DFT results

When TcSO6F in P21/c, no. 14 is calculated with r2SCAN+rVV10, the band gap pressure coefficient is -62.1 meV/GPa, the computed bandgap volume deformation potential α_V is 0.93 eV, the computed dE_g^dir/d ln V is 0.87 eV and the inverse volume compressibility is 15.0 GPa.
We ran r2SCAN on Ca2PdF6 in P42/mnm, no. 136 and found that its band gap pressure coefficient is -16.9 meV/GPa, its computed bandgap volume deformation potential α_V is 1.33 eV, its computed dE_g^dir/d ln V is 1.31 eV, its log-log slope of magnetic moment versus volume is 0.01 and its inverse volume compressibility is 78.6 GPa.
We ran r2SCAN+rVV10 on C9H3Co2FO6 in C2/c, no. 15 and found that its band gap pressure coefficient is -8.3 meV/GPa, its computed bandgap volume deformation potential α_V is 0.29 eV, its computed dE_g^dir/d ln V is 0.70 eV, its log-log slope of magnetic moment versus volume is 0.03 and its inverse volume compressibility is 34.6 GPa.
We ran r2SCAN+rVV10 on C40H24F4N2O8Rh2 in P-1, no. 2 and found that its band gap pressure coefficient is -5.2 meV/GPa, its computed bandgap volume deformation potential α_V is 0.05 eV, its computed dE_g^dir/d ln V is 0.05 eV and its inverse volume compressibility is 9.7 GPa.
When Ba3YSb3 in C2/c, no. 15 is calculated with r2SCAN+rVV10, the band gap pressure coefficient is -27.3 meV/GPa, the computed bandgap volume deformation potential α_V is 0.95 eV, the computed dE_g^dir/d ln V is 1.49 eV and the inverse volume compressibility is 35.0 GPa.
When wurtzite-derived cadmium germanium nitride is calculated with r2SCAN, the band gap pressure coefficient is 36.8 meV/GPa, the computed bandgap volume deformation potential α_V is -5.97 eV, the computed dE_g^dir/d ln V is -5.05 eV and the inverse volume compressibility is 162 GPa.
When EuHBr in P4/nmm is calculated with r2SCAN, the band gap pressure coefficient is -63.0 meV/GPa, the computed bandgap volume deformation potential α_V is 2.26 eV, the computed dE_g^dir/d ln V is 1.98 eV, the log-log slope of magnetic moment versus volume is 0.00 and the inverse volume compressibility is 35.9 GPa.
When Ba3Cr2TaO9 in Ama2 is calculated with r2SCAN+U, the band gap pressure coefficient is -3.6 meV/GPa, the computed bandgap volume deformation potential α_V is 0.54 eV, the computed dE_g^dir/d ln V is 0.53 eV, the log-log slope of magnetic moment versus volume is 0.36 and the inverse volume compressibility is 148 GPa.
When LuAl3C3 in P63/mmc is calculated with r2SCAN, the band gap pressure coefficient is -12.5 meV/GPa, the computed bandgap volume deformation potential α_V is 2.15 eV, the computed dE_g^dir/d ln V is 1.60 eV and the inverse volume compressibility is 172 GPa.
When β-NaSn is calculated with r2SCAN, the band gap pressure coefficient is -48.4 meV/GPa, the computed bandgap volume deformation potential α_V is 0.93 eV, the computed dE_g^dir/d ln V is 1.17 eV and the inverse volume compressibility is 19.3 GPa.
We ran r2SCAN+rVV10 on C13H15BrO3 in P21, no. 4 and found that its band gap pressure coefficient is -103 meV/GPa, its computed bandgap volume deformation potential α_V is 1.03 eV, its computed dE_g^dir/d ln V is 2.05 eV and its inverse volume compressibility is 10.0 GPa.
When SiTe in Cm is calculated with r2SCAN+rVV10, the band gap pressure coefficient is 27.5 meV/GPa, the computed bandgap volume deformation potential α_V is -0.47 eV, the computed dE_g^dir/d ln V is 1.16 eV and the inverse volume compressibility is 16.9 GPa.
We ran r2SCAN on zinc sulfide in P3m1, no. 156 and found that its band gap pressure coefficient is 58.6 meV/GPa, its computed bandgap volume deformation potential α_V is -4.60 eV, its computed dE_g^dir/d ln V is -4.60 eV and its inverse volume compressibility is 78.5 GPa. Experiment gives ZnS (phase not stated) a pressure slope of the gap of 58 meV/GPa and a bulk modulus of 77.1 GPa.
We ran r2SCAN+U on Ni(SO4)2 in R3, no. 146 and found that its band gap pressure coefficient is -169 meV/GPa, its computed bandgap volume deformation potential α_V is 3.62 eV, its computed dE_g^dir/d ln V is 3.52 eV, its log-log slope of magnetic moment versus volume is 0.08 and its inverse volume compressibility is 21.4 GPa.
We ran r2SCAN on SrHCl3 in P21/c, no. 14 and found that its band gap pressure coefficient is 88.8 meV/GPa, its computed bandgap volume deformation potential α_V is -2.39 eV and its inverse volume compressibility is 26.9 GPa.
We ran r2SCAN+rVV10 on MgTe in R3m and found that its band gap pressure coefficient is 127 meV/GPa, its computed bandgap volume deformation potential α_V is -4.91 eV, its computed dE_g^dir/d ln V is -4.91 eV and its inverse volume compressibility is 38.6 GPa.
When RaO in Fm-3m is calculated with r2SCAN, the band gap pressure coefficient is -48.8 meV/GPa, the computed bandgap volume deformation potential α_V is 3.30 eV, the computed dE_g^dir/d ln V is 3.30 eV and the inverse volume compressibility is 67.5 GPa.
When RbEu(SO4)2 in C2/c, no. 15 is calculated with r2SCAN, the band gap pressure coefficient is 20.9 meV/GPa, the computed bandgap volume deformation potential α_V is -0.66 eV, the computed dE_g^dir/d ln V is -0.54 eV, the log-log slope of magnetic moment versus volume is 0.07 and the inverse volume compressibility is 31.8 GPa.
We ran r2SCAN+U on nickel chromate in Cmcm, no. 63 and found that its band gap pressure coefficient is -23.2 meV/GPa, its computed bandgap volume deformation potential α_V is 1.83 eV, its computed dE_g^dir/d ln V is 1.88 eV, its log-log slope of magnetic moment versus volume is 0.04 and its inverse volume compressibility is 79.0 GPa.
We ran r2SCAN on Li14P2O3N6 in P-3 and found that its band gap pressure coefficient is 82.6 meV/GPa, its computed bandgap volume deformation potential α_V is -7.34 eV, its computed dE_g^dir/d ln V is -1.55 eV and its inverse volume compressibility is 88.9 GPa.
When Sr2ZnSb2 in Ibam is calculated with r2SCAN+rVV10, the band gap pressure coefficient is -38.0 meV/GPa, the computed bandgap volume deformation potential α_V is 1.57 eV, the computed dE_g^dir/d ln V is 1.28 eV and the inverse volume compressibility is 41.4 GPa.
We ran r2SCAN on Cu2SiS3 in Imm2, no. 44 and found that its band gap pressure coefficient is 18.5 meV/GPa, its computed bandgap volume deformation potential α_V is -1.65 eV, its computed dE_g^dir/d ln V is -1.53 eV and its inverse volume compressibility is 88.9 GPa.
We ran r2SCAN+rVV10 on C13H8AgF3N4O3S2 in P-1, no. 2 and found that its band gap pressure coefficient is -58.1 meV/GPa, its computed bandgap volume deformation potential α_V is 0.90 eV, its computed dE_g^dir/d ln V is 0.81 eV and its inverse volume compressibility is 15.5 GPa.
When Ba2SrZn3F12 in R-3m is calculated with r2SCAN, the band gap pressure coefficient is 55.0 meV/GPa, the computed bandgap volume deformation potential α_V is -3.85 eV, the computed dE_g^dir/d ln V is -3.86 eV and the inverse volume compressibility is 69.9 GPa.
We ran r2SCAN+rVV10 on C8H18N2O4 in C2/m, no. 12 and found that its band gap pressure coefficient is -117 meV/GPa, its computed bandgap volume deformation potential α_V is 1.76 eV, its computed dE_g^dir/d ln V is 2.61 eV and its inverse volume compressibility is 15.0 GPa.
When Y3Mg2Sb3O14 in R-3m is calculated with r2SCAN, the band gap pressure coefficient is 48.6 meV/GPa, the computed bandgap volume deformation potential α_V is -8.43 eV, the computed dE_g^dir/d ln V is -8.22 eV and the inverse volume compressibility is 173 GPa.
When IrP2O7 in P-1, no. 2 is calculated with r2SCAN, the band gap pressure coefficient is -27.4 meV/GPa, the computed bandgap volume deformation potential α_V is 1.57 eV, the computed dE_g^dir/d ln V is 1.31 eV, the log-log slope of magnetic moment versus volume is -0.29 and the inverse volume compressibility is 57.5 GPa.
We ran r2SCAN on SrCaTi2O6 in Cmcm, no. 63 and found that its band gap pressure coefficient is 15.4 meV/GPa, its computed bandgap volume deformation potential α_V is -2.90 eV, its computed dE_g^dir/d ln V is -2.93 eV and its inverse volume compressibility is 188 GPa.
We ran r2SCAN on SrP7 in P21/c, no. 14 and found that its band gap pressure coefficient is -31.3 meV/GPa, its computed bandgap volume deformation potential α_V is 1.25 eV, its computed dE_g^dir/d ln V is 1.14 eV and its inverse volume compressibility is 40.1 GPa.
When C2H9N4NaO3S in P-1 is calculated with r2SCAN+rVV10, the band gap pressure coefficient is -67.4 meV/GPa, the computed bandgap volume deformation potential α_V is 1.39 eV, the computed dE_g^dir/d ln V is 1.37 eV and the inverse volume compressibility is 20.6 GPa.
We ran r2SCAN on YBi2O4F in P4/mmm, no. 123 and found that its band gap pressure coefficient is -11.2 meV/GPa, its computed bandgap volume deformation potential α_V is 1.03 eV, its computed dE_g^dir/d ln V is 0.27 eV and its inverse volume compressibility is 92.2 GPa.
When SmPtF7 in P21/c, no. 14 is calculated with r2SCAN (remark: 4f levels left out), the band gap pressure coefficient is 24.9 meV/GPa, the computed bandgap volume deformation potential α_V is -1.24 eV, the computed dE_g^dir/d ln V is -1.57 eV and the inverse volume compressibility is 49.7 GPa.